Computed values

According to PBEsol, trigonal ordered PbS0.5Se0.5 [P3m1, #156] has a lattice constant a of 4.140 Å, a lattice constant c of 7.396 Å, a density of 7.946 g/cm³ and a mean distance to the nearest neighbour of 2.974 Å.

According to PBEsol, alpha-titanium (under biaxial strain of +1.6% in the (0001) plane) has a density of states within about 0.2 eV of the Fermi level of 1.072 states/eV per atom, an energy relative to the unstrained cell of 4.406 meV/atom and a mean in-plane stress, positive in tension of 3.201 GPa.

At the rev-vdW-DF2 level, trigonal SnMoSe4 [P3m1, #156] shows a formation energy of -0.28 eV per atom.

At the PBE level, BaBi2 [P6/mmm] shows a formation energy of -0.60 eV per atom.

According to PBE, tetragonal LaNi4Sn2 [I4/mcm, #140] has a formation energy of -0.43 eV per atom.

According to PBE, orthorhombic ordered Ge0.5Si0.5O2 [C222_1, #20] has a mean electron effective mass of 0.54 electron masses.

According to MEAM (force field), 2H-SiC [P63mc] (+2.4% biaxial strain in the (10-10) plane) has an energy relative to the unstrained cell of 18.48 meV/atom and a mean in-plane stress, positive in tension of 11.46 GPa.

According to MACE-MPA-0 (machine-learned potential), tetragonal HfZr2SiO8 [P-4m2, #115] has a volume of 11.1 Å³ per atom.